Simulation summary

gaseous AlC5H12N in the saturated vapor over solid Al2(C5H10N)2H4 (C5H10N has SMILES C1CC[N-]CC1), molecular solid crystallizing in P21/c, primitive cell containing 2 formula units
functional: r²SCAN+rVV10//rev-vdW-DF2
remark: the same calculation in rev-vdW-DF2 missed its lab check on differences between like compounds; melting and decomposition are ignored; a very soft mode may overstate the entropy and pressure
mole fraction (at the temperature where the vapor pressure is 1 Torr): 1.3e-10

gaseous OsC8F6HN2O3 in the saturated vapor over solid Os2(C5HF6N2)2(CO)6 (C5HF6N2 has SMILES FC(F)(F)c1cc(C(F)(F)F)[n-]n1), molecular solid crystallizing in P-421m, primitive cell containing 2 formula units
functional: rev-vdW-DF2
remark: this method missed its lab check on differences between like compounds; melting and decomposition are ignored; this method overstates metal-organics' vapor pressures, on average over tenfold; this functional's sublimation energies depend on the pseudopotentials
mole fraction (at the temperature where the vapor pressure is 1 Torr): 5.7e-24

gaseous Cu2(C9H19N2O)2 in the saturated vapor over solid Cu2(C9H19N2O)2 (C9H19N2O has SMILES CCOC(=NC(C)C)[N-]C(C)C), molecular crystal, space group P21/c, 2 formula units per primitive cell
functional: PBE0-D4//rev-vdW-DF2
remark: the same calculation in rev-vdW-DF2 missed its lab check on differences between like compounds; melting and decomposition are ignored; this method overstates metal-organics' vapor pressures, on average over tenfold; a very soft mode may overstate the entropy and pressure
mole fraction (at the temperature where the vapor pressure is 1 Torr): 1

gaseous Zr2F8 in the saturated vapor over solid ZrF4, framework structure, space group P42/m, 8 formula units per primitive cell
functional: PBE0-D4//rev-vdW-DF2
remark: the same calculation in rev-vdW-DF2 missed its lab check on differences between like compounds; melting and decomposition are ignored
mole fraction (at the temperature where the vapor pressure is 1 Torr): 0.00059

gaseous Mg2(dmamp)2(acac)2 in the saturated vapor over solid Mg2(dmamp)2(acac)2, molecular crystal, space group P-1, 1 formula unit per primitive cell
functional: rev-vdW-DF2
remark: this method missed its lab check on differences between like compounds; melting and decomposition are ignored; this method overstates metal-organics' vapor pressures, on average over tenfold; this functional's sublimation energies depend on the pseudopotentials
mole fraction (at the temperature where the vapor pressure is 1 Torr): 1

gaseous CuC9H20N3 in the saturated vapor over solid Cu2(iPr-guan)2, crystallizing as discrete molecules in C2221, with Z = 2 for the primitive cell
functional: r²SCAN-D4//rev-vdW-DF2
remark: the same calculation in rev-vdW-DF2 missed its lab check on differences between like compounds; melting and decomposition are ignored; this method overstates metal-organics' vapor pressures, on average over tenfold
mole fraction (at the temperature where the vapor pressure is 1 Torr): 1.5e-24

gaseous Mo2(O2CCF3)4 in the saturated vapor over solid Mo2(O2CCF3)4, crystalline molecular solid, P-1 symmetry, primitive-cell Z = 1
functional: PBE0-D4//rev-vdW-DF2
remark: the same calculation in rev-vdW-DF2 missed its lab check on differences between like compounds; melting and decomposition are ignored; this method overstates metal-organics' vapor pressures, on average over tenfold; a very soft mode may overstate the entropy and pressure
mole fraction (at the temperature where the vapor pressure is 1 Torr): 1

gaseous TiC9ClH21O3 in the saturated vapor over solid Ti2(OiPr)6Cl2, crystallizing as discrete molecules in P43212, with Z = 4 for the primitive cell
functional: r²SCAN+rVV10//rev-vdW-DF2
remark: the same calculation in rev-vdW-DF2 missed its lab check on differences between like compounds; melting and decomposition are ignored; a very soft mode may overstate the entropy and pressure
mole fraction (at the temperature where the vapor pressure is 1 Torr): 1